MgCd2HgSe4 [I-42m] / HSE06 / lowest Γ-point phonon frequency excluding acoustic modes (imaginary reported as negative): 38.24 cm^-1
tetragonal Rh2Pd3 [I4/mmm] / PET-OMat-S (machine-learned potential) / lowest Γ-point phonon frequency excluding acoustic modes (imaginary reported as negative): 85.27 cm^-1